First-principles data

1. Ca2Pt2GaSn3 (Cm), (010) surface, 8.7 Å film: DFT-PBEsol E_vac − EF 3.95 eV
2. rhombohedral Mg2STe (R3m), (11-20) facet, 12.8 Å thick layer: HISS+SOC (remark: doubtful: it includes the strain energy of another functional's geometry) surface energy per unit area 0.34 J m⁻²
3. SrGe2As2, neutral Sr vacancy in a sheet, 35-atom cell: DFT-HSE06 calculated max. energy gap near EF 0.874 eV
4. orthorhombic Ti2ZnAl3 (Cmmm), (100) facet, 3.8 Å thick layer: DFT-r2SCAN density of states within about 0.2 eV of the Fermi energy 1.095 states/eV per atom
5. monoclinic LaAg4Si2 (P2/m): DFT-r2SCAN volume per atom 19.1 Å³ per atom
6. HgZnSeTe (P3m1), (11-20) surface, 10.7 Å film: HISS calculated band-gap energy 1.72 eV
7. monoclinic MgH4O2At2 (C2/m), N atom occupying an O lattice site, 1 of 8 replaced: HSE12 calculated highest occupied to lowest unoccupied eigenvalue gap 2.169 eV, total magnetic moment per cell 1 Bohr magnetons, maximum local spin moment 0.617 Bohr magnetons
8. ZrV2Te6, P atom occupying a Te lattice site (next to 2 V and 1 Zr) in a sheet, 1 of 18 replaced: HISS (remark: doubtful) total magnetic moment per cell 8.732 Bohr magnetons
9. tetragonal AgTlI2 (I4/mcm), (100) facet, 12.3 Å thick layer: HLE17 E_vac − E_VBM 7.44 eV
10. triclinic Pd3InAs (P1), Ag atom occupying an In lattice site (site 1 of 2), 1 of 6 replaced: DFT-PBEsol energy of substitution 1.22 eV
11. Ce2Br5 (P21/m): PBEsol+SOC density of states within about 0.4 eV of the Fermi energy 1.837 states/eV per atom, maximum local spin moment 1.198 Bohr magnetons, magnitude of the largest atomic orbital magnetic moment 0.927 Bohr magnetons
12. orthorhombic BaHgSe2 (Pmc2_1), Cl atom occupying a Se lattice site (site 4 of 4), 1 of 16 replaced: r²SCAN+D3(BJ) (remark: doubtful) total magnetic moment per cell 0.333 Bohr magnetons, maximum local spin moment 0.052 Bohr magnetons
13. tetragonal Au8Sn (I4/mmm), (110) facet, 12.5 Å thick layer: PET-OMAD-S (machine-learned potential) surface energy per unit area 1.17 J m⁻²
14. CrB-type NiB, Ge atom occupying a Ni lattice site, 1 of 12 replaced: DFT-PBEsol density of states within about 0.4 eV of the Fermi energy 0.424 states/eV per atom
15. Co2Cu2Ag3Al (P4mm): BEEF-vdW density of states within about 0.4 eV of the Fermi energy 0.730 states/eV per atom, maximum local spin moment 1.666 Bohr magnetons
16. tetragonal AlB4N5 (I-4), neutral N vacancy (3-fold site), supercell of 30 atoms: MN15-L calculated max. energy gap near EF 2.090 eV, calculated highest occupied to lowest unoccupied eigenvalue gap 1.147 eV